First-principles data

- ordered RbHg₀.₅Cd₀.₅Cl₃ [I4/m, tetragonal]: r2SCAN+rVV10 ΔE(VB1–VB2) 0.06 eV
- C6H16Cu2F4N2O6P2 [P21/c]: r2SCAN+rVV10 net magnetization 0.0 μB per atom